Calculations on the (100) surface of In4GaP4Sb (Imm2) (4.2 Å film) with DFT (PBEsol) yield a CBM depth below vacuum of 4.12 eV.
With r2SCAN meta-GGA, we obtain for the (11-20) surface of YScCSe (P63mc) (7.2 Å film) a CBM depth below vacuum of 2.70 eV.
With HSEsol, we obtain for the (010) surface of CsLiCdO2 (P-1) (11.2 Å film) a CBM depth below vacuum of 1.82 eV.
Calculations on the trigonal Li$_6$NCl$_3$ (11-20) surface (P-3m1, #164) (5.4-Å-thick slab) with DFT-LDA yield a CBM depth below vacuum of 1.89 eV.
Calculations on the (110) surface plane of cubic radium lanthanum osmium oxide (Ra$_2$LaOsO$_6$) (Fm-3m, #225) (9.1-Å-thick slab) with HSE06 hybrid DFT (remark: not the ground state; doubtful) yield a CBM depth below vacuum of 3.49 eV.
With r2SCAN meta-GGA, we obtain for a (111)-oriented slab of cesium manganese bromide (Cs$_2$MnBr$_6$) (≈12-Å-thick layer, indices in the ordered crystal's lattice basis) a CBM depth below vacuum of 5.40 eV.
With rVV10, we obtain for a 2D sheet of monoclinic SnW$_2$S$_5$Te (Cm, #8) (thickness 1 layer) (remark: doubtful) a CBM depth below vacuum of 5.70 eV.
Calculations on the monoclinic Al$_2$Ge$_2$O$_7$ (001) surface (C2/c, #15) (9.1-Å-thick slab) with r2SCAN meta-GGA yield a CBM depth below vacuum of 4.14 eV.